Na₃B₇O₁₂ (P1̄)
functional: DFT-r2SCAN
C24: -16.3 GPa
C25: 2.4 GPa
C26: -4.2 GPa
C34: -14.5 GPa
C35: 7.3 GPa
C36: 2.2 GPa

ZrCoC (P6̄2m)
functional: DFT-r2SCAN
C11: 378 GPa
C12: 147 GPa
C13: 165 GPa
C33: 411 GPa
C44: 157 GPa

InGa₂Bi₂ (P4/mbm)
functional: r2SCAN+rVV10
C11: 56.8 GPa
C12: 40.7 GPa
C13: 38.2 GPa
C33: 71.0 GPa
C44: 21.1 GPa
C66: 8.0 GPa

LiCrSi₂O₆ (P2₁/c)
functional: r2SCAN+U
C46: 10.6 GPa

CaIrAl₂ (Pnma)
functional: DFT-r2SCAN
C44: 72.0 GPa
C55: 30.5 GPa
C66: 68.3 GPa

Li₃Al₂ (R3̄m)
functional: DFT-r2SCAN
C11: 118 GPa
C12: 13.6 GPa
C13: 2.0 GPa
C33: 89.1 GPa
C44: 30.2 GPa
C14: -19.7 GPa

Ba2MgAg2 (C2/m)
functional: DFT-r2SCAN
C46: 0.1 GPa

MgCo₄Ga₃ (R3̄m)
functional: DFT-r2SCAN
C11: 273 GPa
C12: 73.0 GPa
C13: 53.6 GPa
C33: 294 GPa
C44: 80.8 GPa
C14: -21.3 GPa

In₂Nb₃S₆ (R32)
functional: r2SCAN+rVV10
C11: 151 GPa
C12: 39.6 GPa
C13: 9.6 GPa
C33: 27.5 GPa
C44: 16.6 GPa
C14: 0.9 GPa

MnInF3 (P-1)
functional: r2SCAN+U+rVV10
C45: -2.0 GPa
C46: -1.1 GPa
C56: 2.6 GPa

Ca3AlP3 (Pnma)
functional: DFT-r2SCAN
C44: 42.0 GPa
C55: 37.7 GPa
C66: 35.0 GPa

Sc2MgPt2 (P4/mbm)
functional: DFT-r2SCAN
C11: 133 GPa
C12: 111 GPa
C13: 101 GPa
C33: 139 GPa
C44: 42.5 GPa
C66: 39.2 GPa

MgRuB (Fddd)
functional: DFT-r2SCAN
C11: 245 GPa
C12: 147 GPa
C13: 118 GPa
C22: 244 GPa
C23: 98.2 GPa
C33: 303 GPa

Mg2TaWO6 (R3)
functional: r2SCAN+U
C15: 22.8 GPa

GaGe4V20S40 (I-4)
functional: DFT-r2SCAN
C11: 122 GPa
C12: 34.3 GPa
C13: 41.7 GPa
C33: 119 GPa
C44: 53.1 GPa
C66: 46.6 GPa

WMo3Te4Se4 (P3m1)
functional: r2SCAN+rVV10
C11: 161 GPa
C12: 37.0 GPa
C13: 11.4 GPa
C33: 46.4 GPa
C44: 16.8 GPa
C14: 0.0 GPa

Zr2Nb4Al3C3 (C2/c)
functional: DFT-r2SCAN
C46: -0.1 GPa

CoGeTe₃ (R3̄)
functional: r2SCAN+rVV10
C15: -4.0 GPa

Ti₅Si₄ (Pnma)
functional: DFT-r2SCAN
C44: 114 GPa
C55: 101 GPa
C66: 80.6 GPa

Ti₂Co₇ (Fmmm)
functional: DFT-r2SCAN
C11: 330 GPa
C12: 99.2 GPa
C13: 107 GPa
C22: 293 GPa
C23: 130 GPa
C33: 317 GPa

InWO₄ (Cmmm)
functional: r2SCAN+U
C44: 71.7 GPa
C55: 127 GPa
C66: 37.0 GPa

Ca₂Sb₂S₅ (P2₁/c)
functional: r2SCAN+rVV10
C44: 15.4 GPa
C55: 22.7 GPa
C66: 16.1 GPa
C15: 1.3 GPa
C25: -1.3 GPa
C35: -9.7 GPa

RbKAgBi (Amm2)
functional: r2SCAN+rVV10
C11: 28.0 GPa
C12: 6.4 GPa
C13: 17.9 GPa
C22: 35.7 GPa
C23: 9.4 GPa
C33: 31.0 GPa

BaY4Si5O17 (P21/m)
functional: DFT-r2SCAN
C46: 18.2 GPa